Sn$_{4}$Se$_{5}$S$_{3}$ in Cm by SevenNet-l3i5 (machine-learned potential) → shear sound speed (polycrystalline) 1.746 km s⁻¹, Θ$_{D}$ (elastic) 193.2 K
Co$_{6}$VTiN$_{2}$ in Fm$\bar{3}$m by MACE-MPA-0 (machine-learned potential) → shear sound speed (polycrystalline) 3.953 km s⁻¹, Θ$_{D}$ (elastic) 602.0 K
In$_{2}$Pd$_{5}$AgAu$_{2}$ in Pm by SevenNet-l3i5 (machine-learned potential) → shear sound speed (polycrystalline) 1.592 km s⁻¹, Θ$_{D}$ (elastic) 205.7 K
Ru$_{3}$Ni in Pm$\bar{3}$m by PET-OMat-S (machine-learned potential) → shear sound speed (polycrystalline) 3.518 km s⁻¹, Θ$_{D}$ (elastic) 494.5 K
WV$_{4}$TaC$_{6}$ in P$\bar{6}$ by PET-OMat-S (machine-learned potential) → shear sound speed (polycrystalline) 4.301 km s⁻¹, Θ$_{D}$ (elastic) 665.4 K
Li4SiO4 in Cmcm by PBE → shear sound speed (polycrystalline) 4.826 km s⁻¹, Θ$_{D}$ (elastic) 760.3 K
Hf3ZrSi4S4 in I4mm by PET-OMat-S+D3(BJ) (machine-learned potential) → shear sound speed (polycrystalline) 3.732 km s⁻¹, Θ$_{D}$ (elastic) 484.4 K
PbBaSO$_{5}$ in Cm by SevenNet-l3i5 (machine-learned potential) → shear sound speed (polycrystalline) 1.537 km s⁻¹, Θ$_{D}$ (elastic) 196.5 K
NbTaLiNaO$_{6}$ in R3 by PBE → shear sound speed (polycrystalline) 3.045 km s⁻¹, Θ$_{D}$ (elastic) 442.7 K
Cd12S9TeSe2 in P31m by PET-OMat-S (machine-learned potential) → shear sound speed (polycrystalline) 1.839 km s⁻¹, Θ$_{D}$ (elastic) 203.9 K
Ca6SiGeN2 in Fm-3m by PBEsol → shear sound speed (polycrystalline) 3.800 km s⁻¹, Θ$_{D}$ (elastic) 450.9 K
SnZr$_{2}$Ba$_{3}$O$_{9}$ in P$\bar{3}$m1 by rigid-ion Morse (force field) → shear sound speed (polycrystalline) 3.884 km s⁻¹, Θ$_{D}$ (elastic) 526.6 K
MgCd2Hg3S6 in Cm by PET-OMAD-S (machine-learned potential) → shear sound speed (polycrystalline) 1.638 km s⁻¹, Θ$_{D}$ (elastic) 189.2 K
Co$_{2}$SbAsSe$_{2}$ in P2$_{1}$ by PBEsol → shear sound speed (polycrystalline) 3.371 km s⁻¹, Θ$_{D}$ (elastic) 437.5 K
Cs$_{4}$Br$_{3}$Cl in Im$\bar{3}$m by PET-OMat-S (machine-learned potential) → shear sound speed (polycrystalline) 1.282 km s⁻¹, Θ$_{D}$ (elastic) 123.1 K
Ga$_{3}$AlP$_{2}$As$_{2}$ in Pm by PBEsol → shear sound speed (polycrystalline) 3.268 km s⁻¹, Θ$_{D}$ (elastic) 389.0 K
Zn$_{4}$Cd$_{6}$S$_{6}$Te$_{3}$Se in P1 by Stillinger-Weber (force field) → shear sound speed (polycrystalline) 2.465 km s⁻¹, Θ$_{D}$ (elastic) 278.6 K
TiGe2O6 in C2 by LDA → shear sound speed (polycrystalline) 2.019 km s⁻¹, Θ$_{D}$ (elastic) 277.4 K
NiFe$_{3}$AsP in Pmn2$_{1}$ by MACE-MPA-0 (machine-learned potential) → shear sound speed (polycrystalline) 2.496 km s⁻¹, Θ$_{D}$ (elastic) 367.1 K
Mg3CdO4 in P3m1 by PBEsol → shear sound speed (polycrystalline) 2.992 km s⁻¹, Θ$_{D}$ (elastic) 427.2 K
VTl$_{3}$Se$_{3}$S in R3m by MACE-MPA-0 (machine-learned potential) → shear sound speed (polycrystalline) 1.177 km s⁻¹, Θ$_{D}$ (elastic) 127.8 K
TaVP2O10 in Cm by PET-OMat-S (machine-learned potential) → shear sound speed (polycrystalline) 2.789 km s⁻¹, Θ$_{D}$ (elastic) 392.7 K
Sc$_{2}$AsPO$_{8}$ in I$\bar{4}$m2 by MACE-MPA-0 (machine-learned potential) → shear sound speed (polycrystalline) 4.070 km s⁻¹, Θ$_{D}$ (elastic) 599.5 K
Al$_{4}$ZnMgO$_{8}$ in F$\bar{4}$3m by LDA → shear sound speed (polycrystalline) 5.044 km s⁻¹, Θ$_{D}$ (elastic) 799.0 K
TiTlKF$_{6}$ in P3m1 by SevenNet-0 (machine-learned potential) → shear sound speed (polycrystalline) 1.342 km s⁻¹, Θ$_{D}$ (elastic) 175.8 K
Al$_{3}$In$_{2}$ScN$_{6}$ in P31m by PET-OMat-S (machine-learned potential) → shear sound speed (polycrystalline) 3.973 km s⁻¹, Θ$_{D}$ (elastic) 560.7 K
In₂AlGaO₆ in Cm by PBE → shear sound speed (polycrystalline) 3.255 km s⁻¹, Θ$_{D}$ (elastic) 466.7 K
Ta$_{2}$VScO$_{8}$ in Imm2 by MACE-MPA-0 (machine-learned potential) → shear sound speed (polycrystalline) 3.626 km s⁻¹, Θ$_{D}$ (elastic) 528.5 K
ZrHf$_{3}$O$_{8}$ in P1 by MACE-MPA-0+D3(BJ) (machine-learned potential) → shear sound speed (polycrystalline) 3.377 km s⁻¹, Θ$_{D}$ (elastic) 501.1 K
Sn$_{6}$VNb$_{5}$Y in Cmm2 by PET-OMAD-S (machine-learned potential) → shear sound speed (polycrystalline) 2.963 km s⁻¹, Θ$_{D}$ (elastic) 358.6 K
Cu$_{5}$Pt$_{2}$NiCo$_{4}$ in Pmm2 by PET-OMat-S (machine-learned potential) → shear sound speed (polycrystalline) 2.318 km s⁻¹, Θ$_{D}$ (elastic) 336.7 K
Hg$_{5}$CdS$_{6}$ in P31m by Stillinger-Weber (force field) → shear sound speed (polycrystalline) 1.925 km s⁻¹, Θ$_{D}$ (elastic) 219.3 K